Compound, Space group, System, Theory, Remark, Result
α-quartz SiO2, P3221, "C on O's site next to interstitial H, charge 0, C1 symmetry, atom: the defect's H, with 1 C as neighbours", r2SCAN, -, largest principal self-force constant with all other atoms frozen 34.9 eV/Å²; intermediate principal value of the onsite force-constant tensor Φii (all other atoms clamped) 3.47 eV/Å²; on-site force constant along the softest direction (all other atoms fixed) 0.73 eV/Å²; decrease in harmonic zero-point energy on replacing hydrogen with deuterium 79 meV
amorphous InGaZnO4 with 6.9×10¹⁴ OH/cm², -, "reaction aniline → NHPh* + H* (by N-H scission), supercell area 1.16 nm², p_gas = 10 Pa", transition-state theory on rev-vdW-DF2//r2SCAN+rVV10, "this method missed its lab check on sticking probabilities; one patch of a glass that a learned potential made; the product can fall back, so it assumes a further step that takes 1 s; the slab has a lower form; with estimated vibrations", "log10 of net reaction events per site per second at 150 °C, disregarding competing reactions -1.6; log10 of net reaction events per site per second at 250 °C, disregarding competing reactions -4.0; log10 of net reaction events per site per second at 350 °C, disregarding competing reactions -5.6; log10 of net reaction events per site per second at 450 °C, disregarding competing reactions -6.7"